DFT results

AlAs/AlGaAs (18.75% Al) heterojunction grown on AlP0.875Sb0.125(001) by HSE06+SOC => CBO (Al0.1875Ga0.8125As − AlAs) 0.312 eV, VBO (AlAs − Al0.1875Ga0.8125As) -0.497 eV, computed bandgap of AlAs 1.814 eV, computed bandgap of Al0.1875Ga0.8125As 1.629 eV
WS2(0001) (P63/mmc) on top of CdSe(10-10) (P63mc) by r2SCAN+rVV10 with HSE06 band edges => VBO (WS2 − CdSe) 0.52 eV, CBO (WS2 − CdSe) 0.57 eV
AuPb3/GaAs(001) Schottky junction by r2SCAN with HSE06 band edges (remark: this method failed its lab check) => n-type barrier height 0.87 eV, p-type barrier height 0.36 eV
WIr3/InGaAs2(110) Schottky junction by DFT (r2SCAN) => interface energy E_int 1.22 J m⁻²
Ni3Se2(10-11) (R32)/GaSb(110) (F-43m) by r2SCAN+rVV10 (remark: this method failed a lab check: work of separation) => interfacial work of separation 0.83 J m⁻²
vertical PdS2/ZrS2 heterostructure of monolayers by r2SCAN+rVV10 => E_bind 14.55 meV/Å^2, d_interlayer 3.219 Å, interfacial dipole step ΔV -0.129 eV
Ga2AsP(001) (P-4m2) [zincblende (100)] on top of MgSe(100) (Fm-3m) by r2SCAN+rVV10 with HSE06 band edges => VBO (Ga2AsP − MgSe) 1.39 eV, CBO (Ga2AsP − MgSe) 0.61 eV
AlGaAs (43.75% Al)/AlAsSb (12.5% Sb) heterojunction grown on AlAs0.875Sb0.125(001) by HSE06+SOC => CBO (AlAs0.875Sb0.125 − Al0.4375Ga0.5625As) -0.134 eV, VBO (Al0.4375Ga0.5625As − AlAs0.875Sb0.125) 0.141 eV, computed bandgap of Al0.4375Ga0.5625As 1.737 eV, computed bandgap of AlAs0.875Sb0.125 1.745 eV
vertical Mo0.75W0.25Se2/MoTeSe heterostructure of monolayers by r2SCAN+rVV10 => E_bind 17.37 meV/Å^2, d_interlayer 3.525 Å, interfacial dipole step ΔV -0.028 eV
Nb5Si3/Si(111) Schottky junction by DFT (r2SCAN) => interface energy E_int 1.29 J m⁻²
LiB3O5(100) (Pna21)/RhF3(01-12) (R-3c) by r2SCAN+rVV10 => interfacial work of separation 1.26 J m⁻², shortest film–substrate distance 1.84 Å, interface dipole barrier -2.17 eV
AlSb(110) (F-43m) on top of RbErO2(10-14) (R-3m) by r2SCAN+rVV10 with HSE06 band edges (remark: 4f levels left out) => VBO (AlSb − RbErO2) 2.03 eV, CBO (AlSb − RbErO2) -1.51 eV
Rh3Se8/GaN(000-1) Schottky junction by r2SCAN with HSE06 band edges (remark: this method failed its lab check) => n-type barrier height 2.51 eV, p-type barrier height 0.64 eV
Al0.375Ga0.625As0.875P0.125/AlGaAs (12.5% Al) heterojunction grown on GaAs(001) by HSE06+SOC => CBO (Al0.125Ga0.875As − Al0.375Ga0.625As0.875P0.125) -0.282 eV, VBO (Al0.375Ga0.625As0.875P0.125 − Al0.125Ga0.875As) -0.184 eV, computed bandgap of Al0.375Ga0.625As0.875P0.125 1.904 eV, computed bandgap of Al0.125Ga0.875As 1.439 eV
Ti2Ga/BeTe(001) Schottky junction by r2SCAN with HSE06 band edges (remark: this method failed its lab check) => n-type barrier height 1.91 eV, p-type barrier height 0.50 eV
Pnma CaZrO3(010) on P4/mmm TiAl(110) by r2SCAN+rVV10 (remark: this method missed its lab check) => clamped-ion relative permittivity of the film in the thickness direction 4.23
TiO2(101) (I41/amd)/IrO2(100) (P42/mnm) by r2SCAN+rVV10 (remark: carriers leaked into the film; this method missed its lab check) => clamped-ion relative permittivity of the film in the thickness direction 5.95
vertical PtTe2/WSSe heterostructure of monolayers by HSE06 with r2SCAN's spin-orbit shift => computed bandgap of WSSe 1.904 eV, computed bandgap of PtTe2 0.646 eV
P6/mmm VB2(10-12) on P2/c ScTaO4(11-1) by r2SCAN+rVV10 => shortest film–substrate distance 1.49 Å, interface dipole barrier -0.39 eV
BaSiN2(010) (Cmce) on top of Cu3NbS4(110) (P-43m) by r2SCAN+rVV10 with HSE06 band edges => VBO (BaSiN2 − Cu3NbS4) 1.14 eV, CBO (BaSiN2 − Cu3NbS4) 2.70 eV
GeS(100) (Pnma)/LiC(011) (Immm) by r2SCAN+rVV10 => interfacial work of separation 0.36 J m⁻², shortest film–substrate distance 2.18 Å, interface dipole barrier 1.01 eV
Al solute in Ti by DFT (r2SCAN) => concentration derivative of the stacking fault energy -15.318 mJ/m² per at.%, stacking-fault energy γSF of the unalloyed metal 349.498 mJ/m², misfit volume ΔV -2.361 Å3
F-43m TbNiSb(110) on Fdd2 Ba3P4(100) by r2SCAN+rVV10 with HSE06 band edges (remark: 4f levels left out) => VBO (TbNiSb − Ba3P4) 0.44 eV, CBO (TbNiSb − Ba3P4) -0.18 eV
Hf0.6Al0.4O1.8/GaN by DFT (r2SCAN) (remark: a learned potential made the glass) => dielectric film density 6.799 g cm⁻³, insulator ε∞ 3.499
β-(In0.125Ga0.875)2O3/β-Al1.25In0.5Ga0.25O3 heterojunction grown on β-Ga2O3(010) by a dielectric-dependent hybrid+SOC => CBO (β-Al1.25In0.5Ga0.25O3 − β-(In0.125Ga0.875)2O3) 0.631 eV, computed bandgap of β-(In0.125Ga0.875)2O3 4.846 eV, computed bandgap of β-Al1.25In0.5Ga0.25O3 5.590 eV
LaLuO3(100) (Pnma)/Au(110) (Fm-3m) by r2SCAN+rVV10 (remark: this method missed its lab check) => film's out-of-plane static permittivity 25.5
Ta2Ni on InGaP2(110) by r2SCAN with HSE06 band edges (remark: this method failed its lab check) => n-type barrier height 0.83 eV, p-type barrier height 0.90 eV
Fd-3m YRh2(100) on I-42m Cu2ZnGeS4(001) by r2SCAN+rVV10 => shortest film–substrate distance 2.30 Å, interface dipole barrier -1.61 eV
CdSnAs2(110) (I-42d)/InGaAs2(112) (P-4m2) [zincblende (110)], lattice match 3 by r2SCAN+rVV10 => interfacial work of separation 1.39 J m⁻², shortest cross-interface distance d_min 2.44 Å, interface dipole potential step -0.01 eV
a-SiO2/largely crystalline HfO2 stack with a dipole layer of 75% Gd/25% Li oxide by DFT (r2SCAN) (remark: a learned potential made the glass) => threshold voltage shift ΔVth -0.629 V, change in thickness on adding the layer 2.178 Å, formation energy E_f per cation (crystalline oxide reference) -0.267 eV
Os/4H-SiC(000-1) Schottky junction by r2SCAN with HSE06 band edges (remark: this method failed its lab check) => n-type barrier height 1.08 eV, p-type barrier height 2.05 eV
Fm-3m NbC(100) on Pnma GeS(100) by r2SCAN+rVV10 (remark: this method failed a lab check: work of separation) => interfacial work of separation 0.76 J m⁻²